CdTe (space group F-43m), temperature: 300
functional: Boltzmann equation in PET-MAD, on a structure that the potential relaxed and DFT didn't
MLIP-BTE ⟨κ_lat⟩ at room temperature: 5.61 W/m-K
lattice thermal conductivity along the most conductive direction at room temperature from the Boltzmann transport equation with a machine-learned potential: 5.61 W/m-K
lowest principal lattice thermal conductivity (LTC) at room temperature from a phonon BTE calculation with a machine learning potential (MLP): 5.61 W/m-K
ratio of maximum to minimum directional lattice thermal conductivity at room temperature from the Boltzmann transport equation with a machine learning interatomic potential: 1.00
isotropic average of κ_l at room temperature in the absence of isotopic disorder (MLFF-based Boltzmann transport calculation): 5.74 W/m-K
average phonon broadening relative to mode frequency at room temperature from the BTE with a machine-learning force field: 3.18 %
expt.: thermal conductivity 5.9 W/(m K) (300 K)

CsBi5S8 (space group C2/m)
functional: HSE
calculated minimum direct energy gap: 1.69 eV

Sc2OsZn (space group P4/mmm)
functional: r²SCAN
current spin polarization (I_maj − I_min)/(I_maj + I_min): 0.00 %
ħω_p (minimum over directions): 4.42 eV
largest plasma energy ħω_p along any direction: 5.32 eV
bulk resistivity times mean free path, ρ_0λ: 12.4 10⁻¹⁶ Ω m²
ρ_0λ along the optimal transport axis: 10.1 10⁻¹⁶ Ω m²
worst-axis ρλ product: 14.0 10⁻¹⁶ Ω m²

ZnHfN2 (space group Pna21)
functional: r²SCAN
ΔH_f: -1.12 eV/atom